Computed values

When the elementary step IrCl<sub>2</sub>* + H* → IrCl* + HCl* on Ir(111) is calculated with rev-vdW-DF2, the TS Ir···Cl distance (bond cleavage) is 3.15 Å, the r(Cl···H) of the newly forming bond in the transition structure is 1.32 Å, the transition-state imaginary-mode wavenumber with immobile slab atoms, sign dropped is 39 cm-1, the transition-state net Bader charge of the adsorbate is -0.09 e and the zero-point energy correction to the forward activation energy is -0.02 eV. We ran rev-vdW-DF2 on the reaction IrCl* + H* → Ir* + HCl* on Al/Ir-terminated IrAl(110) and found that its TS Ir···Cl distance (bond cleavage) is 4.14 Å, its r(Cl···H) of the newly forming bond in the transition structure is 1.30 Å, its transition-state imaginary-mode wavenumber with immobile slab atoms, sign dropped is 61 cm-1, its transition-state net Bader charge of the adsorbate is -1.13 e and its zero-point energy correction to the forward activation energy is 0.00 eV.